First-principles data

| Compound | Symmetry | Case | Method | Remark | Result |
|---|---|---|---|---|---|
| rhombohedral lanthanum aluminate | - | substitutional Ru impurity at the Al site (Ru_Al), 7.14% Ru substitution | r2SCAN meta-GGA | - | net spin moment of the cell 1 μB; largest spin moment on one atom 0.643 μB |
| potassium neodymium tungstate (KNdW₂O₈) | C2/m, No. 12 | neutral W monovacancy (V_W) (4-fold site), 24-atom simulation cell | DD-r2SCANH | - | net spin moment of the cell 6 μB; largest spin moment on one atom 2.706 μB |
| molybdenum trioxide-II | - | substitutional Pt impurity at the Mo site (Pt_Mo), 25% Pt substitution | optB86b-vdW | doubtful: the moment doesn't fit the electron count, so bands are partly filled on this k-mesh | net spin moment of the cell 1.857 μB; largest spin moment on one atom 0.801 μB |
| ZrMoO₅ | C2/c, No. 15 | substitutional N impurity at the O site (N_O) (site 2 of 3), 10% N substitution | DFT (PBEsol) | - | net spin moment of the cell 1 μB; largest spin moment on one atom 0.351 μB |
| In₂Ga₄PAs₅ | P3m1, No. 156 | substitutional Ge impurity at the In site (Ge_In) (next to 1 As and 3 P), 1 of 8 replaced | r2SCAN+rVV10 | doubtful | net spin moment of the cell 0.361 μB; largest spin moment on one atom 0.048 μB |
| Mn₂InTaO₆ | R3, No. 146 | neutral Mn-on-In antisite defect (Mn_In), 40-atom simulation cell | DFT (PBEsol) | - | net spin moment of the cell 6 μB; largest spin moment on one atom 4.137 μB |
| InGa₂N₂As | P3m1, No. 156 | neutral As-on-In antisite defect (As_In) (site 1 of 2), 48-atom simulation cell | r2SCAN+D4 | doubtful | net spin moment of the cell 0.000 μB |
| cubic perovskite cesium manganese chloride | - | substitutional Fe impurity at the Mn site (Fe_Mn), 1 of 8 replaced | DFT (PBEsol) | - | net spin moment of the cell 1 μB; largest spin moment on one atom 4.330 μB |
| PtCu₃ | Pm3̄m, No. 221 | substitutional Er impurity at the Pt site (Er_Pt), 1 of 8 replaced | DFT (PBEsol) | - | net spin moment of the cell 2.699 μB; largest spin moment on one atom 2.604 μB |
| BaPdAsO5 | C2/c | Te substituting for As, 1 in 4 | r2SCAN meta-GGA | doubtful | net spin moment of the cell 0.333 μB; largest spin moment on one atom 0.099 μB |
| Ag₂MnSnS₄ | I4̄, No. 82 | substitutional Sb impurity at the Sn site (Sb_Sn), 1 of 4 replaced | r2SCAN meta-GGA | - | net spin moment of the cell 0.998 μB; largest spin moment on one atom 4.317 μB |
| Cd₅HgSe₆ | P31m, No. 157 | substitutional Au impurity at the Cd site (Au_Cd) (site 2 of 2), 1 of 15 replaced | HSE06 hybrid DFT | doubtful | net spin moment of the cell 0.992 μB |
| MgCu2SiS4 | Pmn21 | Ir substituting for Mg, 1 in 4 | DFT (PBEsol) | - | net spin moment of the cell 1 μB; largest spin moment on one atom 0.413 μB |
| Ba₇F₁₂Cl₂ | P6̄, No. 174 | neutral F monovacancy (V_F) (next to 4 Ba and 5 F), 42-atom simulation cell | r2SCAN+D3(BJ)-ATM | - | net spin moment of the cell 1 μB; largest spin moment on one atom 0.045 μB |
| Ca2NbN3 | Cmc21 | C substituting for N (5-fold site), 8.33% C | DFT (PBEsol) | - | net spin moment of the cell 1 μB; largest spin moment on one atom 0.421 μB |
| ZrO2 | P42/nmc | Ga substituting for Zr, 1 in 8 | optB86b-vdW | - | net spin moment of the cell 0.999 μB; largest spin moment on one atom 0.104 μB |